H interstitial defect in a low-density amorphous InGaZnO₄ network (4.75 g cm⁻³) by HSE06 (remark: a learned potential made the glass; probably too shallow; only 16 of 32 sites gave a value; leaves out levels buried in the valence band) -> standard deviation over sites of the filled Kohn-Sham level of H (charge -1) 0.13 eV